Relaxed structures from a DFT study of Fe on La's site in La2O3 (P-3m1)

They can include metastable forms and reference structures, such as a clean host or a free molecule. Learned potentials proposed many of the starting structures, and made any amorphous part.

A periodic cell (FeLa47O72, charge -1, net moment 4 μB), relaxed in HSE06:
120
Lattice="0 13.6321 0 11.8057 -6.816 0 0 -6.816 -12.254" pbc="T T T"
O 4.192 -6.965 -12.17
O 7.882 -6.828 -12.213
O 1.968 -3.039 -12.195
O 11.55 -0.149 -12.17
O 7.859 -0.012 -12.213
La 11.803 -11.335 -10.774
La 9.834 -7.952 -10.762
La 3.938 -4.519 -10.774
La 5.907 -1.136 -10.762
La 1.968 5.742 -10.815
La 5.897 -7.953 -10.745
La 7.876 -4.592 -10.741
La 11.79 -4.522 -10.725
La 1.968 -1.1 -10.728
La 9.844 -1.137 -10.745
La 7.865 2.224 -10.741
La 3.951 2.294 -10.725
O 1.968 -5.616 -10.159
O 7.896 -9.151 -10.135
O 11.789 -9.067 -10.062
O 5.9 -5.654 -10.058
O 9.855 -5.684 -10.084
O 3.952 -2.251 -10.062
O 7.845 -2.335 -10.135
O 5.886 1.132 -10.084
O 1.968 1.226 -10.113
O 9.841 1.162 -10.058
O 0.034 4.534 -10.069
O 3.901 4.534 -10.069
O 9.767 -7.976 -8.371
O 5.974 -1.16 -8.371
O 1.968 5.792 -8.399
O 11.804 -11.352 -8.305
O 5.919 -7.948 -8.282
O 7.869 -4.564 -8.291
O 3.937 -4.536 -8.305
O 9.822 -1.132 -8.282
O 7.872 2.252 -8.291
O 1.968 -1.075 -8.222
O 0.005 2.272 -8.231
O 3.93 2.272 -8.231
La 11.763 -9.053 -7.655
La 7.883 -2.303 -7.668
La 3.978 -2.237 -7.655
La 7.858 4.513 -7.668
La 0.054 4.593 -7.666
La 3.881 4.593 -7.666
La 1.968 8.003 -7.676
La 5.891 -5.674 -7.646
La 9.836 -5.729 -7.636
La 5.905 1.087 -7.636
La 9.85 1.142 -7.646
La 1.968 1.174 -7.588
O 1.968 3.759 -6.257
O 11.504 -6.972 -6.215
O 4.237 -0.156 -6.216
O 7.892 -6.824 -6.073
O 1.968 -3.363 -6.096
O 5.911 -3.391 -6.116
O 9.84 -3.434 -6.062
O 7.849 -0.008 -6.073
O 5.902 3.382 -6.062
O 9.83 3.425 -6.116
O 0.012 6.826 -6.118
O 3.923 6.826 -6.118
O 1.968 1.155 -5.002
La 11.771 -4.518 -4.675
La 1.968 -1.154 -4.682
La 3.97 2.298 -4.675
La 9.817 -7.956 -4.622
La 7.894 -4.56 -4.58
La 3.938 -4.513 -4.594
La 5.924 -1.14 -4.622
La 9.847 -1.144 -4.586
La 7.847 2.256 -4.58
La 11.803 2.303 -4.594
La 1.968 5.718 -4.639
La 5.894 5.672 -4.586
O 1.968 8.008 -3.958
O 9.885 -5.659 -3.913
O 7.905 -2.297 -3.927
O 3.899 -2.237 -3.933
O 9.841 1.139 -3.941
O 5.857 1.157 -3.913
O 0.006 4.513 -3.939
O 3.93 4.513 -3.939
O 7.836 4.519 -3.927
O 5.9 7.955 -3.941
O 0.036 11.395 -3.933
O 5.937 -1.148 -2.185
O 1.968 -0.783 -2.232
O 0.298 2.115 -2.225
O 3.638 2.115 -2.226
O 1.968 5.735 -2.222
O 9.804 5.668 -2.185
O -0.001 9.131 -2.169
O 3.936 9.131 -2.169
O 7.904 -4.568 -2.133
O 9.865 -1.148 -2.144
O 7.837 2.248 -2.133
O 5.876 5.668 -2.144
Fe 1.968 1.145 -1.941
La 9.941 -5.702 -1.512
La 7.884 -2.284 -1.519
La 3.911 -2.184 -1.519
La 5.8 1.114 -1.512
La 9.853 1.146 -1.511
La 0.08 4.5 -1.519
La 3.856 4.5 -1.519
La 7.857 4.532 -1.519
La 1.968 7.983 -1.525
La 5.888 7.962 -1.511
La 0.024 11.448 -1.519
O 9.999 -3.487 -0.078
O 5.742 3.329 -0.078
O 1.968 10.41 -0.116
O 9.856 3.39 -0.003
O 0.016 6.851 -0.01
O 3.92 6.851 -0.01
O 5.885 10.206 -0.003

A periodic cell (FeLa47O72, charge +2, net moment 7 μB), relaxed in HSE06:
120
Lattice="0 13.6321 0 11.8057 -6.816 0 0 -6.816 -12.254" pbc="T T T"
O 0.001 -0.031 -12.251
O 9.831 -3.426 -12.249
O 4.05 -6.941 -12.129
O 1.914 -3.242 -12.133
O 11.542 -0.145 -12.073
La 11.76 -11.448 -10.761
La 3.918 -4.556 -10.785
La 11.758 -4.524 -10.75
La 5.897 -1.139 -10.752
La 3.964 2.36 -10.76
La 1.857 5.693 -10.777
La 6.023 -7.965 -10.713
La 9.926 -7.967 -10.74
La 7.869 -4.545 -10.733
La 9.805 -1.14 -10.704
La 1.996 -1.046 -10.722
La 7.882 2.259 -10.746
O 3.942 4.628 -10.15
O 7.95 -9.093 -10.097
O 1.962 -5.678 -10.127
O 5.888 -5.669 -10.1
O 9.826 -5.701 -10.099
O 0.065 -2.318 -10.127
O 3.929 -2.297 -10.117
O 7.811 -2.306 -10.061
O 1.989 1.206 -10.142
O 5.888 1.154 -10.131
O 11.771 -2.304 -10.037
O 9.797 1.142 -10.017
O 11.8 -11.394 -8.296
O 9.912 -7.959 -8.303
O 5.967 -7.949 -8.305
O 3.923 -4.57 -8.3
O 7.866 -4.556 -8.278
O 11.794 -4.559 -8.311
O 1.981 -1.086 -8.327
O 5.884 -1.124 -8.328
O 3.946 2.334 -8.308
O 7.863 2.291 -8.291
O 1.935 5.691 -8.341
O 9.789 -1.136 -8.208
La 5.894 -5.668 -7.653
La 0.05 -2.314 -7.671
La 3.936 -2.296 -7.669
La 5.917 1.133 -7.7
La 1.962 1.174 -7.705
La 3.932 4.631 -7.722
La 1.958 7.937 -7.658
La 9.833 -5.684 -7.645
La 7.816 -2.286 -7.633
La 11.786 -2.27 -7.633
La 9.825 1.147 -7.616
La 7.936 4.552 -7.628
O 1.965 -3.353 -6.154
O 5.841 -3.373 -6.154
O 7.954 -6.828 -6.099
O 9.875 -3.468 -6.079
O 3.949 0.045 -6.123
O 0.109 0.067 -6.054
O 7.735 0.064 -6.06
O 1.973 3.426 -6.133
O 5.89 3.413 -6.092
O 9.869 3.432 -6.118
O 3.931 6.724 -6.127
O 0.032 6.768 -6.081
La 3.98 2.321 -4.902
La 1.969 -1.082 -4.658
La 9.852 -7.955 -4.596
La 7.916 -4.557 -4.588
La 3.945 -4.522 -4.601
La 5.876 -1.081 -4.594
La 9.844 -1.146 -4.6
La 0.022 2.257 -4.645
La 7.84 2.263 -4.59
La 1.969 5.657 -4.593
La 5.9 5.661 -4.601
La 0.008 9.103 -4.587
O 7.847 -2.264 -3.969
O 9.84 1.133 -3.965
O 2.111 1.23 -3.951
O 7.874 4.541 -3.956
O 1.986 7.948 -3.955
O 5.908 7.956 -3.974
O 9.906 -5.659 -3.901
O 11.79 -2.326 -3.912
O 3.874 -2.248 -3.923
O 3.949 4.418 -3.857
O 0.074 11.393 -3.918
O 5.77 1.239 -3.841
O 7.896 -4.553 -2.164
O 5.876 -1.112 -2.174
O 9.837 -1.15 -2.165
O 7.864 2.253 -2.174
O 1.961 5.66 -2.167
O 5.894 5.685 -2.179
O 9.839 5.665 -2.194
O 0.004 9.105 -2.159
O 3.942 9.107 -2.155
O 1.956 -0.784 -2.058
Fe 1.934 1.127 -2.054
O 0.288 2.096 -2.053
La 9.892 -5.716 -1.488
La 3.899 -2.257 -1.536
La 7.844 -2.271 -1.539
La 11.787 -2.303 -1.529
La 9.844 1.142 -1.527
La 5.925 1.152 -1.477
La 7.875 4.541 -1.517
La 3.953 4.572 -1.488
La 1.968 7.943 -1.531
La 5.924 7.954 -1.532
La 0.008 11.416 -1.5
O 3.467 2.014 -1.336
O 5.908 3.413 -0.083
O 3.915 6.733 -0.058
O 1.964 10.354 -0.07
O 9.931 -3.479 -0.047
O 5.911 -3.37 0
O 7.783 0.018 -0.043
O 7.881 6.811 -0.004

A periodic cell (FeLa47O72, charge +3, net moment 4 μB), relaxed in HSE06:
120
Lattice="0 13.6321 0 11.8057 -6.816 0 0 -6.816 -12.254" pbc="T T T"
O 4.283 -6.95 -12.149
O 1.962 -3.248 -12.135
O 11.457 -0.132 -12.147
La 11.768 -11.462 -10.761
La 9.894 -7.962 -10.75
La 3.971 -4.644 -10.76
La 1.967 5.676 -10.78
La 5.938 -7.955 -10.711
La 7.87 -4.57 -10.717
La 11.766 -4.493 -10.744
La 1.969 -1.054 -10.717
La 5.847 -1.146 -10.75
La 9.802 -1.139 -10.711
La 7.869 2.247 -10.717
La 3.974 2.323 -10.744
O 1.967 1.195 -10.173
O 7.965 -9.127 -10.119
O 1.967 -5.706 -10.139
O 9.839 -5.688 -10.127
O 0.034 -2.328 -10.129
O 3.902 -2.327 -10.126
O 7.775 -2.312 -10.119
O 5.9 1.129 -10.127
O 0.001 4.544 -10.063
O 3.933 4.544 -10.062
O 5.944 -5.666 -10.008
O 9.794 1.149 -10.007
O 9.885 -7.952 -8.339
O 0.006 -4.598 -8.296
O 3.928 -4.597 -8.296
O 7.891 -4.534 -8.268
O 11.797 -4.536 -8.321
O 1.967 -1.102 -8.326
O 5.856 -1.136 -8.338
O 3.943 2.281 -8.32
O 7.849 2.283 -8.268
O 1.967 5.675 -8.317
O 5.959 -7.967 -8.223
O 9.781 -1.152 -8.223
La 9.84 -5.693 -7.668
La 0.007 -2.329 -7.706
La 3.928 -2.328 -7.705
La 11.795 -2.244 -7.674
La 5.9 1.124 -7.668
La 1.967 1.163 -7.701
La 3.944 4.573 -7.675
La 1.967 7.908 -7.654
La 5.915 -5.674 -7.612
La 7.795 -2.272 -7.649
La 9.824 1.142 -7.612
La 7.945 4.544 -7.649
O 5.835 -3.359 -6.152
O 9.905 3.457 -6.151
O 8.003 -6.789 -6.08
O 9.932 -3.494 -6.055
O 1.967 -3.311 -6.125
O 7.737 0.029 -6.079
O 0.059 0.065 -6.093
O 3.876 0.064 -6.094
O 1.966 3.34 -6.091
O 5.808 3.324 -6.054
O 0.025 6.752 -6.088
O 3.909 6.752 -6.089
La 11.747 -4.496 -4.783
La 1.967 -1.22 -4.794
La 3.992 2.321 -4.785
La 9.857 -7.941 -4.604
La 7.93 -4.572 -4.575
La 3.948 -4.523 -4.578
La 5.882 -1.124 -4.604
La 9.846 -1.139 -4.605
La 7.809 2.244 -4.574
La 11.792 2.293 -4.578
La 1.967 5.682 -4.59
La 5.893 5.677 -4.605
O 7.881 -2.286 -3.987
O 1.968 1.107 -3.965
O 9.826 1.142 -3.974
O 7.859 4.53 -3.986
O 1.967 7.973 -3.951
O 5.914 7.958 -3.974
O 11.786 -2.337 -3.882
O 3.851 -2.236 -3.891
O 3.953 4.479 -3.882
O 0.083 11.396 -3.891
O 9.956 -5.63 -3.841
O 5.782 1.187 -3.841
Fe 1.966 1.102 -2.261
O 7.882 -4.555 -2.162
O 5.937 -1.175 -2.225
O 9.834 -1.127 -2.171
O 7.857 2.26 -2.161
O 9.802 5.641 -2.225
O 1.967 5.706 -2.176
O 5.905 5.689 -2.171
O 1.965 -0.614 -2.067
O 11.793 2.291 -2.146
O 3.946 9.107 -2.146
O 0.615 2.091 -1.976
O 3.314 2.095 -1.97
La 7.871 -2.288 -1.547
La 3.984 -2.231 -1.467
La 11.785 -2.199 -1.499
La 9.82 1.152 -1.523
La 7.868 4.528 -1.547
La 3.954 4.618 -1.499
La 11.755 4.584 -1.467
La 1.967 7.979 -1.534
La 5.919 7.968 -1.524
La 9.831 -5.757 -1.437
La 5.908 1.06 -1.437
O 10.03 -3.526 -0.141
O 5.709 3.291 -0.141
O 1.967 10.438 -0.106
O 5.859 -3.379 -0.026
O 7.799 0.032 -0.049
O 9.88 3.436 -0.025
O 0.001 6.725 -0.041
O 3.932 6.724 -0.041
O 7.94 6.847 -0.049

A periodic cell (FeLa47O72, charge +4, net moment 5 μB), relaxed in HSE06:
120
Lattice="0 13.6321 0 11.8057 -6.816 0 0 -6.816 -12.254" pbc="T T T"
O 4.064 -6.979 -12.102
O 1.893 -3.23 -12.112
O 11.516 -0.148 -12.115
La 11.765 -11.458 -10.758
La 9.934 -7.965 -10.754
La 3.974 2.369 -10.754
La 1.868 5.684 -10.775
La 6.04 -7.973 -10.698
La 3.933 -4.559 -10.711
La 7.859 -4.575 -10.726
La 11.759 -4.514 -10.746
La 5.861 -1.111 -10.748
La 9.791 -1.143 -10.713
La 1.993 -1.031 -10.716
La 7.895 2.252 -10.733
O 1.988 1.222 -10.175
O 7.968 -9.104 -10.121
O 1.964 -5.694 -10.119
O 5.893 -5.682 -10.064
O 9.823 -5.693 -10.134
O 0.069 -2.324 -10.14
O 3.924 -2.295 -10.1
O 7.765 -2.318 -10.136
O 11.766 -2.296 -10.051
O 5.901 1.159 -10.141
O 3.954 4.638 -10.145
O 9.797 1.136 -10.014
O 5.991 -7.963 -8.285
O 9.915 -7.953 -8.339
O 0.002 -4.588 -8.292
O 3.918 -4.57 -8.279
O 11.789 -4.553 -8.322
O 7.87 -4.547 -8.296
O 1.979 -1.079 -8.327
O 5.872 -1.106 -8.337
O 3.955 2.336 -8.329
O 7.868 2.299 -8.281
O 1.94 5.668 -8.329
O 9.765 -1.155 -8.226
La 9.826 -5.69 -7.67
La 0.037 -2.323 -7.701
La 3.939 -2.294 -7.678
La 7.786 -2.281 -7.652
La 11.77 -2.257 -7.66
La 1.969 1.186 -7.712
La 5.924 1.151 -7.695
La 3.951 4.628 -7.718
La 1.95 7.904 -7.653
La 5.905 -5.676 -7.628
La 9.83 1.133 -7.614
La 7.969 4.557 -7.628
O 5.851 -3.359 -6.168
O 7.996 -6.808 -6.108
O 9.917 -3.502 -6.061
O 1.954 -3.279 -6.119
O 3.884 0.077 -6.088
O 7.737 0.06 -6.067
O 1.967 3.34 -6.086
O 5.839 3.372 -6.068
O 9.9 3.468 -6.124
O 3.941 6.717 -6.13
O 0.017 6.751 -6.108
O 0.111 0.077 -6.048
La 4.013 2.334 -4.88
La 11.754 -4.508 -4.757
La 1.975 -1.186 -4.777
La 9.872 -7.939 -4.596
La 7.925 -4.562 -4.584
La 3.955 -4.536 -4.603
La 5.882 -1.095 -4.595
La 9.839 -1.129 -4.602
La 7.841 2.261 -4.593
La 1.962 5.656 -4.592
La 5.898 5.661 -4.6
La 0.001 9.12 -4.584
O 7.859 -2.269 -3.977
O 9.839 1.148 -3.97
O 7.875 4.542 -3.968
O 5.917 7.948 -3.984
O 1.979 7.954 -3.978
O 9.936 -5.635 -3.855
O 3.869 -2.26 -3.909
O 11.779 -2.326 -3.895
O 2.026 1.17 -3.877
O 3.948 4.43 -3.854
O 0.104 11.412 -3.868
O 5.786 1.227 -3.839
O 7.888 -4.552 -2.167
O 5.897 -1.135 -2.188
O 9.826 -1.126 -2.164
Fe 1.883 1.092 -2.187
O 7.866 2.263 -2.164
O 1.957 5.685 -2.178
O 5.902 5.68 -2.167
O 9.819 5.659 -2.208
O 0.004 9.101 -2.16
O 3.95 9.08 -2.166
O 2.053 -0.619 -2.018
O 0.483 2.094 -2.028
La 7.856 -2.281 -1.55
O 3.266 1.885 -1.643
La 9.84 -5.736 -1.453
La 3.97 -2.314 -1.517
La 11.776 -2.22 -1.511
La 5.971 1.122 -1.479
La 9.848 1.155 -1.527
La 7.887 4.547 -1.545
La 3.957 4.619 -1.487
La 11.761 4.569 -1.461
La 1.965 7.955 -1.546
La 5.934 7.953 -1.532
O 5.676 3.274 -0.167
O 9.984 -3.511 -0.1
O 9.885 3.431 -0.051
O 3.932 6.704 -0.058
O 1.97 10.419 -0.116
O 5.871 -3.362 -0.037
O 11.804 -0.065 -0.031
O 7.76 0.041 -0.045
O 7.928 6.85 -0.049

A periodic cell (FeLa47O72, charge +3, net moment 4 μB), relaxed in HSE06:
120
Lattice="0 13.6321 0 11.8057 -6.816 0 0 -6.816 -12.254" pbc="T T T"
O 4.115 -6.948 -12.123
O 1.886 -3.208 -12.109
O 11.522 -0.145 -12.135
La 11.769 -11.44 -10.769
La 9.923 -7.957 -10.756
La 3.914 -4.578 -10.784
La 11.759 -4.512 -10.761
La 5.876 -1.142 -10.757
La 3.976 2.356 -10.758
La 1.886 5.688 -10.788
La 6.02 -7.961 -10.708
La 7.853 -4.557 -10.737
La 9.803 -1.135 -10.717
La 1.997 -1.046 -10.725
La 7.892 2.258 -10.746
O 1.988 1.215 -10.176
O 7.956 -9.097 -10.119
O 1.955 -5.693 -10.126
O 5.892 -5.667 -10.076
O 9.824 -5.687 -10.135
O 0.056 -2.314 -10.139
O 3.929 -2.31 -10.116
O 7.8 -2.307 -10.103
O 11.778 -2.288 -10.061
O 5.901 1.151 -10.146
O 3.949 4.61 -10.139
O 9.802 1.145 -10.025
O 5.978 -7.954 -8.292
O 9.907 -7.948 -8.337
O 0 -4.576 -8.303
O 3.913 -4.585 -8.28
O 7.868 -4.547 -8.293
O 11.793 -4.55 -8.339
O 1.982 -1.086 -8.34
O 5.878 -1.123 -8.339
O 3.951 2.318 -8.312
O 7.868 2.297 -8.292
O 1.945 5.675 -8.341
O 9.779 -1.139 -8.221
La 9.833 -5.681 -7.665
La 0.038 -2.31 -7.691
La 3.935 -2.309 -7.685
La 11.78 -2.261 -7.657
La 5.929 1.133 -7.709
La 1.954 1.173 -7.725
La 3.944 4.621 -7.725
La 1.945 7.915 -7.663
La 5.901 -5.667 -7.645
La 7.805 -2.284 -7.65
La 9.834 1.148 -7.622
La 7.957 4.56 -7.636
O 5.848 -3.373 -6.167
O 7.994 -6.813 -6.108
O 9.91 -3.491 -6.08
O 1.954 -3.299 -6.131
O 3.907 0.044 -6.101
O 0.107 0.073 -6.077
O 7.72 0.068 -6.066
O 1.958 3.372 -6.113
O 5.852 3.382 -6.08
O 9.897 3.466 -6.136
O 3.93 6.686 -6.104
O 0.026 6.766 -6.111
La 3.984 2.31 -4.93
La 11.8 -4.526 -4.704
La 1.983 -1.139 -4.728
La 9.86 -7.944 -4.602
La 7.925 -4.566 -4.592
La 3.953 -4.533 -4.604
La 5.879 -1.093 -4.602
La 9.844 -1.133 -4.61
La 7.822 2.258 -4.589
La 5.883 5.647 -4.599
La 1.975 5.656 -4.595
La 0.007 9.122 -4.59
O 7.861 -2.271 -3.987
O 9.836 1.149 -3.981
O 7.869 4.538 -3.972
O 5.915 7.942 -3.986
O 1.98 7.953 -3.971
O 9.934 -5.641 -3.873
O 3.878 -2.263 -3.915
O 11.784 -2.313 -3.911
O 2.046 1.18 -3.9
O 0.096 11.413 -3.885
O 5.747 1.235 -3.835
O 3.94 4.38 -3.837
O 7.891 -4.555 -2.173
O 5.902 -1.128 -2.197
O 9.828 -1.129 -2.175
O 7.856 2.254 -2.176
O 1.971 5.677 -2.179
O 5.885 5.674 -2.179
O 9.824 5.663 -2.214
O 0.003 9.106 -2.165
O 3.95 9.084 -2.164
Fe 1.896 1.095 -2.118
O 2.063 -0.666 -2.039
O 0.445 2.138 -2.047
La 7.856 -2.278 -1.554
La 9.867 -5.728 -1.471
La 3.959 -2.288 -1.523
La 11.786 -2.242 -1.524
La 5.925 1.125 -1.472
La 9.84 1.155 -1.538
La 7.876 4.539 -1.538
La 3.952 4.582 -1.476
La 11.778 4.587 -1.479
La 5.933 7.945 -1.54
La 1.966 7.951 -1.545
O 3.303 1.832 -1.214
O 9.961 -3.497 -0.093
O 5.821 3.363 -0.121
O 3.929 6.695 -0.063
O 1.972 10.404 -0.111
O 5.882 -3.362 -0.032
O 7.759 0.034 -0.046
O 9.874 3.429 -0.049
O 0.001 6.766 -0.033
O 7.921 6.838 -0.046

A periodic cell (FeLa47O72, charge +2, net moment 5 μB), relaxed in HSE06:
120
Lattice="0 13.6321 0 11.8057 -6.816 0 0 -6.816 -12.254" pbc="T T T"
O 1.968 -3.291 -12.172
O 4.266 -6.946 -12.134
O 11.475 -0.131 -12.133
La 11.767 -11.46 -10.762
La 9.885 -7.966 -10.757
La 3.975 -4.643 -10.763
La 5.857 -1.15 -10.757
La 1.967 5.676 -10.775
La 5.939 -7.957 -10.72
La 7.871 -4.571 -10.726
La 11.762 -4.501 -10.746
La 9.803 -1.141 -10.719
La 1.968 -1.044 -10.731
La 7.871 2.245 -10.726
La 3.979 2.316 -10.746
O 1.968 1.202 -10.162
O 7.958 -9.13 -10.096
O 1.968 -5.703 -10.133
O 9.841 -5.69 -10.111
O 0.042 -2.327 -10.136
O 3.894 -2.327 -10.136
O 7.784 -2.314 -10.095
O 5.9 1.127 -10.111
O 0.004 4.539 -10.057
O 3.932 4.539 -10.058
O 5.943 -5.67 -10.01
O 9.799 1.146 -10.01
O 9.887 -7.957 -8.327
O 0.007 -4.588 -8.304
O 3.929 -4.588 -8.304
O 7.892 -4.543 -8.262
O 11.795 -4.539 -8.315
O 1.968 -1.098 -8.335
O 5.855 -1.14 -8.327
O 3.947 2.278 -8.316
O 7.85 2.273 -8.262
O 1.968 5.676 -8.307
O 5.949 -7.97 -8.23
O 9.793 -1.154 -8.23
La 9.844 -5.694 -7.661
La 0.017 -2.321 -7.705
La 3.92 -2.32 -7.705
La 7.807 -2.277 -7.652
La 11.798 -2.254 -7.667
La 5.898 1.122 -7.661
La 1.968 1.166 -7.683
La 7.934 4.539 -7.652
La 3.944 4.563 -7.668
La 1.968 7.915 -7.655
La 5.912 -5.679 -7.616
La 9.83 1.137 -7.616
O 7.967 -6.808 -6.083
O 9.915 -3.476 -6.053
O 5.842 -3.376 -6.14
O 1.968 -3.318 -6.13
O 7.775 0.008 -6.083
O 0.063 0.054 -6.094
O 3.874 0.054 -6.095
O 1.968 3.346 -6.096
O 5.827 3.34 -6.053
O 9.9 3.44 -6.139
O 0.025 6.782 -6.097
O 3.911 6.783 -6.098
La 1.968 -1.201 -4.754
La 11.745 -4.497 -4.727
La 3.998 2.32 -4.728
La 9.854 -7.949 -4.609
La 7.914 -4.566 -4.581
La 3.949 -4.527 -4.578
La 5.887 -1.132 -4.609
La 9.832 -1.136 -4.61
La 7.828 2.25 -4.581
La 11.793 2.289 -4.578
La 1.968 5.689 -4.598
La 5.91 5.681 -4.61
O 7.873 -2.286 -3.976
O 1.97 1.129 -3.991
O 9.83 1.14 -3.962
O 7.869 4.53 -3.976
O 5.912 7.957 -3.962
O 9.917 -5.649 -3.886
O 11.787 -2.306 -3.914
O 3.865 -2.245 -3.905
O 5.825 1.168 -3.885
O 3.955 4.511 -3.914
O 1.968 7.968 -3.944
O 0.07 11.386 -3.905
Fe 1.969 1.141 -2.269
O 7.894 -4.559 -2.159
O 5.923 -1.159 -2.219
O 9.837 -1.14 -2.173
O 7.848 2.257 -2.159
O 1.968 5.684 -2.172
O 5.905 5.677 -2.173
O 9.818 5.657 -2.219
O 1.966 -0.659 -2.106
O 0.415 2.118 -2.062
O 3.519 2.119 -2.063
O 11.798 2.297 -2.139
O 3.944 9.113 -2.139
La 9.891 -5.724 -1.474
La 7.864 -2.283 -1.535
La 11.787 -2.254 -1.528
La 3.95 -2.204 -1.485
La 5.852 1.092 -1.474
La 9.82 1.145 -1.519
La 7.878 4.533 -1.535
La 3.955 4.563 -1.528
La 11.791 4.612 -1.485
La 1.968 7.968 -1.53
La 5.922 7.962 -1.519
O 9.973 -3.498 -0.097
O 5.768 3.318 -0.098
O 1.968 10.443 -0.103
O 5.886 -3.388 -0.006
O 7.838 0.004 -0.017
O 9.855 3.427 -0.006
O 0.008 6.753 -0.021
O 3.928 6.753 -0.022
O 7.903 6.82 -0.016

A periodic cell (FeLa47O72, charge +3, net moment 6 μB), relaxed in HSE06:
120
Lattice="0 13.6321 0 11.8057 -6.816 0 0 -6.816 -12.254" pbc="T T T"
O 4.076 -6.944 -12.118
O 1.923 -3.221 -12.122
O 11.657 -0.092 -12.128
La 3.926 -4.554 -10.783
La 11.766 -4.497 -10.764
La 5.869 -1.143 -10.756
La 3.981 2.332 -10.757
La 7.904 2.253 -10.755
La 11.787 -11.356 -10.723
La 6.036 -7.977 -10.708
La 9.911 -7.939 -10.741
La 7.851 -4.561 -10.738
La 9.715 -1.186 -10.689
La 1.994 -1.029 -10.717
La 1.957 5.661 -10.739
O 7.958 -9.101 -10.098
O 1.957 -5.686 -10.137
O 5.887 -5.681 -10.094
O 9.829 -5.675 -10.111
O 0.055 -2.284 -10.11
O 3.917 -2.295 -10.112
O 7.816 -2.299 -10.066
O 11.767 -2.224 -10.108
O 5.91 1.146 -10.134
O 9.86 1.106 -10.084
O 1.983 1.216 -10.142
O 3.971 4.6 -10.127
O 5.981 -7.958 -8.299
O 9.904 -7.936 -8.301
O 0.003 -4.552 -8.297
O 3.92 -4.573 -8.298
O 7.855 -4.549 -8.281
O 11.792 -4.518 -8.342
O 1.977 -1.073 -8.32
O 5.877 -1.131 -8.332
O 9.764 -1.147 -8.26
O 3.957 2.311 -8.296
O 7.899 2.271 -8.319
O 1.965 5.673 -8.339
La 5.891 -5.681 -7.65
La 9.831 -5.66 -7.655
La 0.043 -2.285 -7.652
La 3.924 -2.295 -7.666
La 11.78 -2.246 -7.652
La 5.941 1.127 -7.703
La 1.955 1.19 -7.709
La 3.963 4.61 -7.698
La 1.965 7.931 -7.662
La 7.8 -2.285 -7.611
La 9.846 1.133 -7.634
La 7.951 4.541 -7.629
O 7.951 -6.817 -6.084
O 5.845 -3.371 -6.136
O 9.882 -3.445 -6.095
O 1.971 -3.343 -6.149
O 3.936 0.028 -6.095
O 0.098 0.083 -6.056
O 7.743 0.05 -6.08
O 1.956 3.408 -6.124
O 5.905 3.395 -6.103
O 9.869 3.433 -6.127
O 3.937 6.711 -6.132
O 0.001 6.755 -6.134
La 3.98 2.3 -4.903
La 1.971 -1.08 -4.663
La 0.02 2.259 -4.656
La 9.848 -7.939 -4.593
La 7.883 -4.552 -4.607
La 3.929 -4.521 -4.604
La 9.838 -1.159 -4.599
La 5.863 -1.086 -4.589
La 7.843 2.262 -4.592
La 1.979 5.635 -4.592
La 5.905 5.661 -4.598
La 0.001 9.091 -4.612
O 7.84 -2.262 -3.97
O 9.838 1.124 -3.972
O 1.973 7.929 -3.975
O 5.891 7.952 -3.973
O 9.888 -5.635 -3.902
O 11.792 -2.34 -3.896
O 3.855 -2.244 -3.902
O 2.098 1.227 -3.932
O 3.952 4.407 -3.865
O 7.887 4.544 -3.95
O 0.072 11.378 -3.928
O 5.773 1.236 -3.842
O 7.867 -4.548 -2.175
O 9.833 -1.154 -2.166
O 5.869 -1.11 -2.168
O 7.866 2.252 -2.17
O 1.97 5.647 -2.168
O 5.894 5.68 -2.172
O 9.863 5.688 -2.174
O 0.001 9.086 -2.177
O 3.926 9.099 -2.162
O 1.917 -0.777 -1.981
Fe 1.944 1.13 -2.04
O 0.277 2.051 -1.959
La 9.817 -5.67 -1.525
La 3.898 -2.269 -1.526
La 7.833 -2.264 -1.539
La 11.782 -2.298 -1.52
La 9.836 1.124 -1.535
La 5.92 1.151 -1.48
La 7.883 4.542 -1.522
La 3.955 4.556 -1.494
La 1.963 7.923 -1.538
La 5.896 7.952 -1.536
La 0.008 11.341 -1.542
O 3.482 2.016 -1.335
O 5.909 3.41 -0.06
O 1.965 10.336 -0.064
O 9.914 -3.466 -0.05
O 5.903 -3.378 -0.008
O 7.799 0.017 -0.028
O 9.839 3.428 -0.001
O 3.923 6.747 -0.04
O 0.003 6.786 -0.013
O 7.914 6.804 -0.003
